According to WC, ordered CsSnBr₁.₅ClI₀.₅ (space group Amm2) (remark: doubtful: it includes the strain energy of another functional's geometry) has a formation energy of -1.35 eV atom⁻¹.
According to DFT-PBEsol, intermetallic V₃Ru (space group Pm3̄n) has a Voigt-Reuss-Hill Poisson ratio ν_VRH of 0.328, a longitudinal wave speed c_L in a polycrystal of 6.786 km/s, a v_t (polycrystal) of 3.436 km/s and a Debye temperature Θ_D from the average sound velocity of 486.2 K.
According to PBEsol+DMFT, MgHf2Ti (space group P4/mmm) has a maximum long-time d-shell magnetic moment in the paramagnetic phase of 0.082 μB, a largest instantaneous d-shell moment m_inst of 1.619 μB and an effective mass enhancement of 1.034.
At the SCAN+rVV10 level, Ba₂Bi₂O₅ (barium bismuth oxide) (space group P4/mmm) shows a formation energy of -2.03 eV atom⁻¹.
At the DFT-PBEsol level, intermetallic Zr₂PtAu (space group P4/mmm) shows a V/N of 18.3 A^3/atom.
According to r²SCAN+rVV10, Pb2SnSeTe2 (space group Imm2) has a calculated band-gap energy of 0.30 eV.
At the hybrid DFT (HSE06) level, LaSeO₃Cl (space group P2₁/m) shows a calculated band-gap energy of 6.35 eV.
According to vdW-DF-cx, Zr₃Ta₆BC₂ (space group C2/m) has a calculated band-gap energy of 0.00 eV.